Simulation summary

* monoclinic indium pyrosilicate in #12: HSE06 hybrid DFT shortest distance from Si to its first shell of neighbours 1.610 Å, longest distance from Si to its first shell of neighbours 1.634 Å
* monoclinic NiZr$_{2}$HfSi$_{4}$ in #6: r2SCAN meta-GGA shortest distance from Si to its first shell of neighbours 2.266 Å, longest distance from Si to its first shell of neighbours 3.291 Å
* monoclinic PbRuLaSi in #11: r2SCAN meta-GGA shortest distance from Si to its first shell of neighbours 2.380 Å, longest distance from Si to its first shell of neighbours 2.721 Å
* monoclinic ordered Ag$_{2}$Sn$_{0.5}$Si$_{0.5}$STe$_{2}$ in #8: HSE06 hybrid DFT shortest distance from Si to its first shell of neighbours 2.185 Å, longest distance from Si to its first shell of neighbours 2.482 Å
* monoclinic Zn$_{4}$Sr$_{3}$Si$_{2}$ in #12: r2SCAN meta-GGA shortest distance from Si to its first shell of neighbours 2.461 Å, longest distance from Si to its first shell of neighbours 2.492 Å
* monoclinic ordered ScNbFeSi$_{0.5}$Ge$_{1.5}$ in #8: r2SCAN meta-GGA shortest distance from Si to its first shell of neighbours 2.235 Å, longest distance from Si to its first shell of neighbours 2.764 Å
* monoclinic GaMgSiN$_{3}$ in #9: HSE06 hybrid DFT shortest distance from Si to its first shell of neighbours 1.714 Å, longest distance from Si to its first shell of neighbours 1.775 Å
* monoclinic ordered Ge$_{3}$Sn$_{0.5}$Si$_{1.5}$C$_{3}$ in #6: HSE06 hybrid DFT shortest distance from Si to its first shell of neighbours 1.900 Å, longest distance from Si to its first shell of neighbours 2.012 Å